* Ti3NbCo8 in R3m: DFT-PBEsol average DOS within approximately ±0.4 eV of the Fermi level 1.425 states/eV per atom
* Ta3Co8Al in C2/m, under 3 GPa: PW91 average DOS within approximately ±0.4 eV of the Fermi level 0.672 states/eV per atom
* CdSn5Se6 in Cmm2, [010] axis strained uniaxially by +1%: rVV10 average DOS within approximately ±0.4 eV of the Fermi level 0.179 states/eV per atom, E_strained − E_unstrained 0.386 meV per atom, uniaxial stress (tension positive) 0.460 GPa
* HfNbTi2O8 in Cmm2: WC (remark: doubtful) average DOS within approximately ±0.4 eV of the Fermi level 0.354 states/eV per atom, DOS spin polarization near EF 27.60 %